1. KScPb2O6 (Amm2, #38): r2SCAN (remark: doubtful) density of states within about 0.2 eV of the Fermi energy 0.069 states/eV per atom
2. Ti2HfMoC4 (C2/m, #12): LDA density of states within about 0.2 eV of the Fermi energy 0.338 states/eV per atom
3. In2CTe (R3m, #160), biaxial ε∥ = +2%, (0001) plane: r²SCAN+rVV10 density of states within about 0.2 eV of the Fermi energy 0.011 states/eV per atom
4. InGaAsSb (R3m, #160), biaxial ε∥ = -2%, (0001) plane: LDA density of states within about 0.2 eV of the Fermi energy 0.128 states/eV per atom, strain energy Es 7.505 meV per atom, mean in-plane stress (negative in compression) -2.139 GPa
5. Mo4Re (C2/m, #12), biaxial ε∥ = +1%, (001) plane: PBEsol density of states within about 0.2 eV of the Fermi energy 0.834 states/eV per atom, mean in-plane stress (negative in compression) 4.251 GPa
6. Ni2CuSn (Amm2), at 6 GPa: LDA density of states within about 0.2 eV of the Fermi energy 0.600 states/eV per atom
7. PdPt3SiGe3 (Pm), +1.6% biaxial strain in the (010) plane: PW91 density of states within about 0.2 eV of the Fermi energy 0.259 states/eV per atom
8. KCuVN2 (P-4m2, #115): PBEsol density of states within about 0.2 eV of the Fermi energy 0.418 states/eV per atom, spin polarization near EF 34.73 %, highest spin magnetic moment among all atomic sites 0.812 μB
9. CaF2-type cobalt disilicide: r2SCAN density of states within about 0.2 eV of the Fermi energy 0.330 states/eV per atom, average electron speed at the Fermi level 7.832 10⁵ m/s
10. TiNbCu6 (Pmm2): AM05 density of states within about 0.2 eV of the Fermi energy 0.486 states/eV per atom
11. WMoC2 (R-3m, #166), same cell size and shape as TaMoC2: SCAN density of states within about 0.2 eV of the Fermi energy 0.572 states/eV per atom, average electron speed at the Fermi level 6.272 10⁵ m/s
12. LaGa2 (P6/mmm, #191), biaxial ε∥ = +1%, (0001) plane: r2SCAN density of states within about 0.2 eV of the Fermi energy 0.451 states/eV per atom, average electron speed at the Fermi level 5.224 10⁵ m/s, strain energy Es 2.730 meV per atom, mean in-plane stress (negative in compression) 1.767 GPa
13. Pb2SnNbO6 (P4/mmm, #123): TPSS density of states within about 0.2 eV of the Fermi energy 0.355 states/eV per atom
14. IrO2 (iridium dioxide) (P4_2/mnm, #136), biaxial ε∥ = -0.75%, (001) plane: PBEsol density of states within about 0.2 eV of the Fermi energy 0.467 states/eV per atom, strain energy Es 2.067 meV per atom
15. dhcp palladium (P6_3/mmc, #194): r2SCAN density of states within about 0.2 eV of the Fermi energy 2.059 states/eV per atom
16. Pb2Ag2CTe (P-6m2), on the lattice of Ba2Ag2CTe: PBEsol density of states within about 0.2 eV of the Fermi energy 0.368 states/eV per atom